Calculated properties

We ran HSE06 on r2SCAN geometries on an In atom (neighbours O at 2.18, 2.24, 2.28, 2.34, 2.39 and 2.54 Å; H at 1.82 Å; nearest metal In at 3.26 Å; 1.82 Å from the defect) at an O vacancy with one H 2.3 Å away (charge 0; as H on metal; the missing O was bonded to 3 In; the metals nearest to the vacant site are In at 1.9 Å, In at 2.1 Å, In at 2.2 Å, In at 2.9 Å and In at 3.3 Å) in amorphous In-Zn-O with In:Zn = 5:1 (remark: not checked against measurements; a learned potential made the glass; it may ionize in a larger cell; this method's Ga and In couplings were 30 to 70% too small in two measured radicals; the isotropic part lacks core polarization; this form is never the stable one in HSE06) and found that its isotropic ¹¹⁵In HFCC is 198 MHz, its smallest-magnitude principal value of the ¹¹⁵In hyperfine tensor is 189 MHz, its ¹¹⁵In HFCC (intermediate-magnitude principal component) is 190 MHz and its principal hyperfine parameter Aii of ¹¹⁵In (largest in magnitude) is 216 MHz.